DFT results

| formula | symmetry | theory | result |
|---|---|---|---|
| LaAgSb2 | P4/nmm, #129 | r2SCAN+rVV10 | states at the Fermi level per eV per atom of its element (La 5d) 0.12; states at the Fermi level per eV per atom of its element (La 4f) 0.048; states at the Fermi level per eV per atom of its element (Ag 4d) 0.031; states at the Fermi level per eV per atom of its element (Sb 5s) 0.018; states at the Fermi level per eV per atom of its element (Sb 5p) 0.20 |
| TaFe2Rh | P4/mmm | r2SCAN meta-GGA | reflectance (450 nm) 63 %; reflectance (550 nm) 58 %; reflectance (633 nm) 56 %; reflectance (650 nm) 55 % |